DFT results

With DFT-HSE06, we obtain for a neutral In vacancy (next to 4 In and 8 Ir) in Ir5In3 (space group Cmmm) (32-atom cell) a mean density of states in a window of roughly ±0.4 eV centred on E_F of 0.575 states/eV per atom.
With DFT-r2SCAN, we obtain for a Ta dopant on a Ti site (next to 4 Al and 8 Co) in Al3 Co6 Nb1 Ti2 (space group Pmm2) (sublattice concentration 1/8) a mean density of states in a window of roughly ±0.4 eV centred on E_F of 0.713 states/eV per atom.
Calculations on an I dopant on a Se site (site 2 of 2) in Ga1 S3 Se4 Y8 (space group R-3m) (25% I doping) with DFT-PBEsol yield a mean density of states in a window of roughly ±0.4 eV centred on E_F of 0.367 states/eV per atom.
With optB88-vdW, we obtain for As substituting for Cu in La2Cu2O5 (space group Pbam) (1 in 8) a mean density of states in a window of roughly ±0.4 eV centred on E_F of 0.198 states/eV per atom.
With DFT (LDA), we obtain for Cl substituting for O in NiAl2O4 (space group I41/amd) (1 in 16) a mean density of states in a window of roughly ±0.4 eV centred on E_F of 0.452 states/eV per atom, a spin polarization around the Fermi energy of -92.10 %, a total spin magnetic moment of the cell of 6.991 μ_B and a highest spin moment of any atom of 1.489 μ_B.
Calculations on a Cu dopant on an Ag site in Ag1 Al7 Ca2 (space group P-4m2) (sublattice concentration 1/4) with DFT-PBEsol yield a mean density of states in a window of roughly ±0.4 eV centred on E_F of 0.270 states/eV per atom.
Calculations on a neutral Zn-on-Cu antisite defect in Cu1 Ru1 Zn2 (space group C2/m) (36-atom simulation cell) with DFT-HSE06 yield a mean density of states in a window of roughly ±0.4 eV centred on E_F of 0.372 states/eV per atom.
Calculations on a B dopant on a C site (site 1 of 2) in beta-diniobium carbide (space group P-31m) (4.17% B doping) with DFT-r2SCAN yield a mean density of states in a window of roughly ±0.4 eV centred on E_F of 0.454 states/eV per atom.